Calculated properties

* EuCuOSe (P4/nmm): DFT (PBEsol) density of states within about 0.2 eV of the Fermi level 1.558 states/eV per atom, spin polarisation near the Fermi level 86.40 %, largest spin moment on one atom 6.197 μB
* TaMoS2Se2 (Pmc2_1), nanosheet, 1 layer thick: r2SCAN+D3(BJ) density of states within about 0.2 eV of the Fermi level 0.448 states/eV per atom
* tetragonal molybdenum digermanide (100), t_film = 9.9 Å: hybrid DFT (HSE06) density of states within about 0.2 eV of the Fermi level 0.444 states/eV per atom
* PdAg5 (100) (Cmmm), t_film = 4.0 Å: hybrid DFT (HSE06) (remark: doubtful) density of states within about 0.2 eV of the Fermi level 0.282 states/eV per atom
* ScGeTe (100) (P4/nmm), t_film = 13.4 Å: AM05 density of states within about 0.2 eV of the Fermi level 0.552 states/eV per atom
* ordered Ba1.5Ca0.5Mg (P4/mmm): TM density of states within about 0.2 eV of the Fermi level 1.152 states/eV per atom
* Ti2MoNi (110) (P4/mmm), t_film = 4.4 Å: optB88-vdW density of states within about 0.2 eV of the Fermi level 1.157 states/eV per atom
* HfCrP (001) (Pnma), t_film = 7.5 Å: vdW-DF-cx density of states within about 0.2 eV of the Fermi level 0.722 states/eV per atom, largest spin moment on one atom 0.010 μB